First-principles data

With DFT-r2SCAN, we obtain for ZrO2 in the tetragonal P42/nmc structure with Ga replacing 3.12% of the cations and F replacing 1.56% of the anions (stress-free, one quasi-random Zr31GaO63F cell) (remark: not checked against measurements) a minimum pseudocubic lattice parameter of 5.090 angstrom, a median of the three pseudocubic lattice parameters of 5.090 angstrom and a largest pseudocubic lattice parameter of 5.236 angstrom.
With r2SCAN+rVV10, we obtain for P42/nmc tetragonal HfO2 containing 6.25% silicon on the metal sites (clamped to the polar phase's (001) plane at +3% biaxial strain, in its own lowest orientation, one quasi-random Hf30Si2O64 cell) (remark: the tetragonal cell is distorted, and is tetragonal only on average) an effective coordination number of Si of 4.0, a mean Si bond length of 1.678 angstrom, an effective coordination number of Hf of 6.1, a mean Hf bond length of 2.119 angstrom, an effective coordination number of O of 2.9 and a mean O bond length of 2.065 angstrom.
With scalar-relativistic ωB97M-V, we obtain for an isolated pair of neutral Ne and S atoms (lowest electronic state found, classical scattering by the repulsive part of the potential, by centre-of-mass energy) (remark: not checked against measurements) a transport cross section at 100 eV of 2.22 Å², a transport cross section at 300 eV of 1.29 Å², a transport cross section at 1000 eV of 0.575 Å² and a transport cross section at 3000 eV of 0.228 Å².
Calculations on L10 PdZn ((101) top surface, current in that plane and perpendicular to [010], single crystal with fully diffuse surfaces) with r2SCAN + a Boltzmann size-effect model (remark: not checked against measurements; its bulk resistivity comes from a calculation that missed its lab check) yield a ρ_film (5 nm, 295 K) of 9.30 uOhm cm, a ρ_film (10 nm, 295 K) of 6.66 uOhm cm and a ρ_film (20 nm, 295 K) of 5.16 uOhm cm.
Calculations on slip by 1/2[1-10] on the (111) plane in Se1 Zn1 (F-43m) (in the shuffle set, under 3% compressive strain along the plane's normal, counting the work against that constant stress) with DFT-r2SCAN yield a magnitude of the slip displacement vector of 4.007 angstrom.
Calculations on interstitial Si in α-Al2O3 (R-3c) (in the lowest form on its migration path) with DFT-PBEsol (remark: not checked against measurements) yield a minimum principal component of the elastic dipole tensor for q = 0 (positive = expansive) of 37.6 eV, an intermediate principal elastic dipole component, charge 0 (sign convention: positive = expansive) of 37.6 eV and a largest principal value of the elastic dipole tensor in charge state 0 (positive for lattice expansion) of 50.4 eV.
Calculations on an interstitial H atom (H_{i}) in cubic diamond (C) (neutral, 1 unpaired electron, 1e20 defects/cm³) with HSE06 (partly with r2SCAN force constants) + T-matrix and Boltzmann transport (remark: the same calculation in r2SCAN missed its lab check; leaves out scattering by the defect's spin or reorientation; from a small supercell, whose images affect the defect strongly) yield a mean phonon scattering rate at 4 THz due solely to defect-induced IFC changes of 0.061 ns⁻¹, a mean phonon scattering rate at 6 THz due solely to defect-induced IFC changes of 0.34 ns⁻¹, a mean phonon scattering rate at 8 THz due solely to defect-induced IFC changes of 1.2 ns⁻¹, a mean phonon scattering rate at 12 THz due solely to defect-induced IFC changes of 9.8 ns⁻¹, a mean phonon scattering rate at 16 THz due solely to defect-induced IFC changes of 73 ns⁻¹ and a mean phonon scattering rate at 24 THz due solely to defect-induced IFC changes of 54 ns⁻¹.
With RPBE//rev-vdW-DF2, we obtain for the MoI4 + SiH3 → MoI3 + SiH3I reaction with all species adsorbed on Si-terminated Mo3Si(110) (remark: a lower minimum lies just before the saddle; only an estimate, as no saddle converged) a barrier height from the separately adsorbed reactants of 1.01 eV.
With transition-state theory on r2SCAN+rVV10, we obtain for a single Co adatom on Ru(0001) covered by one pseudomorphic Al layer (remark: not checked against measurements; functionals disagree on its spin; the added element's arrangement is assumed) a rate constant k_hop(25 °C) per path, easiest direction of 2.2e+08 s⁻¹, a rate constant k_hop(100 °C) per path, easiest direction of 1.6e+09 s⁻¹, a rate constant k_hop(250 °C) per path, easiest direction of 1.5e+10 s⁻¹ and a rate constant k_hop(400 °C) per path, easiest direction of 5.2e+10 s⁻¹.
Calculations on Mo–F bond scission of MoF* to Mo* + F* over Mo(321) with harmonic transition-state theory on optB88-vdW//rev-vdW-DF2 (remark: the same calculation in rev-vdW-DF2 missed its lab check on barriers) yield a log10 k_f(200 °C) in s⁻¹ of 8.7, a log10 k_f(300 °C) in s⁻¹ of 9.4, a log10 k_f(400 °C) in s⁻¹ of 9.9 and a log10 of the reverse rate constant in s⁻¹ at 300 °C, per site at unit coverages of 8.0.
With optB88-vdW//r2SCAN+rVV10, we obtain for the reaction Ru(tmm)(CO)3 → Ru(tmm)(CO)2* + CO* (Ru(tmm)(CO)3 = tricarbonyl(trimethylenemethane)ruthenium) at a full inhibitor layer of hexanethiol (bound by HexSH → C6H13S* + ½ H2; 6.1 per nm²), less one molecule per cell, on bare Cu(111) (1.48 nm² cell) (remark: not checked against measurements; an unconfirmed saddle; the inhibitors move aside, over an unknown barrier) a ΔE‡ relative to the separated reactants of 2.44 eV, an activation energy from the adsorbed state of 3.19 eV and an E_TS(inhibited) − E_TS(uninhibited), each at its best site of 2.48 eV.
Calculations on Ta/N co-doped o-Hf0.5Zr0.5O2 (nonpolar Pbcn, Ta on 3.12% of cation sites, N on 1.56% of anion sites) (stress-free, one quasi-random Zr16Hf15TaO63N cell) with r2SCAN+rVV10 yield an effective coordination number of Ta of 5.4, a mean Ta bond length of 1.996 angstrom, an effective coordination number of Hf of 5.8, a mean Hf bond length of 2.082 angstrom, an effective coordination number of Zr of 5.8 and a mean Zr bond length of 2.096 angstrom.
Calculations on Au at the C position (Au_{C}) in 4H-SiC (P63mc) (4H polytype, hexagonal (h) C site, charge +1, no free-carrier scattering, 1e20 defects/cm³, averaged over directions) with HSE06 (partly with r2SCAN force constants) + T-matrix and Boltzmann transport (remark: the same calculation in r2SCAN missed its lab check on dopants that give free carriers; the defect's scattering is probably a little low; from a small supercell, whose images affect the defect strongly) yield a relative decrease in lattice thermal conductivity κ_L at 300 K of 82 % and a defect contribution to the thermal resistivity at 300 K of 9.7 m K/kW.
Calculations on gaseous [BCl3]2 with PBE0-D3(BJ) yield a coordination bond length B-Cl, central atom to ligand of 1.735 angstrom, a partial charge on the central B from IAO population analysis of 0.13 e, a central-atom B charge from Bader charge analysis of 2.07 e and a M···M distance (M = central atom) of 3.876 angstrom.
Calculations on zinc- and titanium-codoped wurtzite AlN, with 8.33% and 8.33% of cation sites occupied, respectively (stress-free, one quasi-random Al40Zn4Ti4N48 cell) with r2SCAN+rVV10 yield an average Bader charge of Al of 2.50 e, an average Bader charge of Zn of 1.10 e, an average Bader charge of Ti of 2.05 e and an average Bader charge of N of -2.35 e.
Calculations on the electron-induced heterolytic cleavage InCl2(OSiH3) → InCl(OSiH3)⁺ + Cl⁻ in the gas phase with B2GP-PLYP-D3(BJ)//ωB97X-D3(BJ) (remark: not checked against measurements) yield a reaction threshold energy from thermochemistry at 0 K of 8.00 eV.
Calculations on an O atom (bonded to C, and to 2 Rh of the surface) of intact adsorbed HCHO on bare Rh(111) (coverage 1.01 per nm²) with r2SCAN+rVV10 yield a r(O-C) of 1.38 angstrom, an O–Rh bond length to the surface of 2.12 angstrom and a height relative to the topmost heavy atom of the surface before adsorption of 1.7 angstrom.
Calculations on Hg1 Y1 (Pm-3m) with RPBE + Boltzmann transport with electron-phonon scattering (remark: the same calculation in r2SCAN missed its lab check on Hall coefficients for a constant mean free path; the functionals disagree on the Hall coefficient's sign) yield a normal Hall coefficient at 295 K (low field, negative for n-type conduction) of 0.403 ×10⁻¹⁰ m³/C and a phonon-limited Hall mobility μ_H at 295 K of 1.2 cm²/(V s).
Calculations on the etch step (*Si)SiF3 + F2(g) → *SiF + SiF4(g) (F2 breaking the last Si-Si back bond; once the site has reacted with 2 F2) on Si(111), with one F on each top Si atom (1.15 nm² cell) with r2SCAN+rVV10 (remark: not checked against measurements; an adsorbed atom starts beneath the surface) yield an initial-state adsorption energy E_ads (negative values indicate binding) of -0.10 eV and a ΔE_rxn (separated reactants → separated products, most favourable site found) of -8.26 eV.
With r2SCAN+rVV10//rev-vdW-DF2, we obtain for the loss of F from Al(CH3CH(CH2)CH3)F* to form Al(CH3CH(CH2)CH3)* and F* on the mixed Al/Ir termination of IrAl(110) (remark: this method puts whole depositions too far uphill) a reaction energy for separately adsorbed reactants and products of 0.92 eV.
Calculations on gaseous CHCl2I (name: dichloroiodomethane) with ωB97X-D3(BJ) yield a H–C–I angle of 107 deg.
With r2SCAN+rVV10 with HSE06 band edges, we obtain for Y at the Ge position (Y_{Ge}) in rhombohedral GeTe (in the growth that favours it most, with chemical potentials relative to the elements of -4.11 eV for Y and 0 eV for Ge) (remark: not checked against measurements) a ΔE_f(q = +1) with the Fermi energy at the VBM of 0.72 eV and an E_form (E_F at midgap) of 1.08 eV.
With r2SCAN+rVV10//rev-vdW-DF2, we obtain for Ti(CH3)Cl3 adsorbed on the (131) surface of C54-phase TiSi2 with mixed Si/Ti termination (lattice parameters a < b < c) (remark: the same calculation in rev-vdW-DF2 missed its lab check; some starts fell apart, so it may be short-lived) an adsorption energy (negative values indicate binding) of -3.23 eV and a ΔE_form (ref. Ti(s), CH4(g), HCl(g), H2(g)) of -6.39 eV.
With HSE06 ΔSCF on r2SCAN+rVV10 geometries, we obtain for a surface Ti atom (bonded to 5 O, and to O of the adsorbate; 0.7 Å below the adsorbate-free surface's top heavy atom; one of 2 alike) beside reacted hexafluoroacetylacetone (enol) (split into C5HF6O2 (on Ti) and H (on O)) on clean anatase-TiO2(101) slab (coverage 0.86 per nm²) (remark: its lab check passed, but had no case like this; other products may be lower; less sure, as electrons probably drifted into a level that the hole pulls down; less sure for a transition metal in a compound) a Ti 2p3/2 core-level shift with respect to the substrate line of -0.02 eV.
With r2SCAN molecular dynamics, we obtain for the N primary knock-on atom (PKA) in N4 Si3 (β-Si3N4 structure, on a threefold axis, bonded to 3 Si, 182-atom cell at 0 K, kicked about 3° off [11-20], 22° from pointing at a bonded neighbour, on a line that passes 0.2 Å from the N atom 4.8 Å ahead) a highest kinetic energy reached by any atom except the primary knock-on atom after a recoil of 35.7 eV of 13.6 eV.
Calculations on one Zn atom on free-standing graphene with a six-atom hole (one ring) whose 6 rim atoms each carry one H with r2SCAN+rVV10 (remark: not checked against measurements) yield an E_b for penetration through the sheet, from the landing site of 1.94 eV.
Calculations on a Si–vacancy defect pair (Si_{Ga}–V_{Ga}) in wurtzite GaN (charge -1, spin 1/2, about C1 symmetry, nucleus: Ga with 4 N at 1.92 to 1.96 Å, 1.92 Å from the atom with the most spin, the higher in isotropic coupling's size of 2 such) with DFT-HSE06 (remark: the isotropic part lacks core polarization) yield a smallest-magnitude principal value of the ⁶⁹Ga hyperfine tensor of -99.9 MHz, a ⁶⁹Ga principal hyperfine coupling constant (second largest in magnitude) of -103 MHz and a gallium-69 hyperfine parameter along the principal axis of strongest coupling of -104 MHz.
With ωB97X-D3(BJ), we obtain for the gas-phase oxidative addition of HI to Mo(CO)5 to form MoHI(CO)5 a S(products) − S(reactants) at 298 K and 1 bar of -138.8 J/(mol K) and a ZPE contribution to the enthalpy of reaction of 7.3 kJ/mol.
With DFT-HSE06, we obtain for F_O in amorphous Ga-Zn oxide (Ga:Zn = 1:5) (at an O site originally bonded to Ga at 1.84 Å, Zn at 1.96 Å, Zn at 2.06 Å, Zn at 2.15 Å, Fermi level at the conduction band minimum, against ½F2 and ½O2) (remark: a learned potential made the glass; not checked against measurements; one site in one model) a formation energy of the defect in the +1 charge state of -0.30 eV.
Calculations on the reaction SiOH* → OH* + Si* on Ru/Si-terminated CsCl-type RuSi(110) with r2SCAN+rVV10//rev-vdW-DF2 (remark: the same calculation in rev-vdW-DF2 missed its lab check; no saddle was found on the path) yield an energy of the highest point on the proposed path relative to the adsorbed reactant of 1.42 eV.
With LAK ΔSCF on r2SCAN geometries, we obtain for a hydroxyl's O at interstitial H (charge +1) in amorphous In-Ga-O with In:Ga = 3:1 (remark: a learned potential made the glass; without the cell's charged background, about 0.2 eV higher per unit of positive charge; some sites aren't minima in HSE06; some sites include a lasting rearrangement of the glass) an avg. ΔBE(O 1s) (16 sites, vs. mean O BE of the defect-free film) of 1.71 eV, an O 1s BE shift vs. the defect-free film's O mean (lowest of 16 sites) of 1.13 eV, a highest of 16 site-resolved oxygen 1s binding-energy shifts, with the oxygen mean in the defect-free film taken as zero of 2.36 eV, an O 1s core-level shift (CLS) from the mean O 1s binding energy of the defect-free film, averaged over the 4 sites with 2 In and 1 Ga nearest neighbours of 1.73 eV and an O 1s core-level shift (CLS) averaged over the 9 sites with 3 In as bonded neighbours and referenced to the mean O binding energy in the defect-free film of 1.64 eV.
With r2SCAN+rVV10, we obtain for the reaction S-S + HF → S-F + H-S of one molecule with one S-S bond in GeS2 in non-crystalline form (at one 2.05 Å bond picked as typical, with the attacked S bonded to 1 S and 1 Ge, and the leaving S to 2 S at an angle of 107° to the bond, before the molecule comes) (remark: a learned potential made the glass) a net Bader charge of the sulfur atom under attack of -0.34 e and a q_Bader(leaving S) of 0.02 e.